DFT results

* (001)-oriented CuMgBa surface (P4/nmm): r²SCAN surface energy 0.2 J/m2